- the gas-phase reaction Ru(CO)4(NH3) → Ru(CO)3(NH3) + CO: ωB97M(2)//PBE0-D3(BJ) (remark: this method missed its lab check) bond dissociation enthalpy at 298 K 114.6 kJ/mol
- the gas-phase reaction Ru(acac)2(cod) → Ru(acac)(cod) + acac, acac: acetylacetonato, cod: 1,5-cyclooctadiene: PBE0-D3(BJ) (remark: not checked against measurements) bond dissociation enthalpy at 298 K 267.9 kJ/mol, reaction entropy at 298 K and 1 bar 239 J/(mol K)